First-principles data

the step in which adsorbed CHCHCO and adsorbed O react to give adsorbed CCHCO and adsorbed OH on Ru(0001) was studied in rev-vdW-DF2, where its r(C···H) of the scissile bond in the transition structure equals 1.51 Å, its hydrogen-oxygen distance in the activated complex (bond being formed) equals 1.27 Å, its rigid-slab imaginary frequency at the first-order saddle point, given as a positive number equals 1633 cm-1, its net Bader charge on the adsorbate in the activated complex equals -1.65 e and its ZPVE correction to the forward barrier height equals -0.15 eV.